compound & functional & remark & unrelaxed separation energy per unit area [J m-2] & out-of-plane spacing between the 2D layer and the electrode [angstrom] & WF of the contact [eV] & change in vacuum level upon adsorption of the 2D material [eV] \\
\hline
Ag(111)/ML WSSe (Se side down) contact & r2SCAN+rVV10 & - & 0.607 & 2.893 & 4.617 & 0.117 \\
Mo(110)/ML WSe2 contact & r2SCAN+rVV10 & - & 1.277 & 2.534 & 4.770 & -0.584 \\
HfTe2/ML MoSSe (S side down) contact & r2SCAN+rVV10 & - & 0.266 & 3.487 & 4.884 & -0.679 \\
monolayer phosphorene on CoSi2(111) & r2SCAN+rVV10 & the sheet didn't stay whole & 1.494 & 2.194 & 5.301 & -0.535 \\